First-principles data

## Rb2AgAuSe2 [P-6m2]
mBEEF results
E_form: -0.79 eV atom⁻¹

## HfMoS4 [Pm]
optB88-vdW results
E_form: -1.26 eV atom⁻¹

## Ag3AuS2 [#166]
MS1 results
E_form: -0.03 eV atom⁻¹

## Ta2Nb5 [#139]
vdW-DF results
E_form: 0.00 eV atom⁻¹

## Sr2ScAgO4 [P4/mmm]
HSE results
E_form: -2.56 eV atom⁻¹

## SnGeSc2S5 [R3m]
DFT-LDA results
remark: doubtful: it includes the strain energy of another functional's geometry
E_form: -1.23 eV atom⁻¹

## Ni5Sn [#65]
MS-PBEl results
E_form: -0.07 eV atom⁻¹

## Cu2CdSiSTe3 [#8]
GGA-PBEsol results
E_form: -0.21 eV atom⁻¹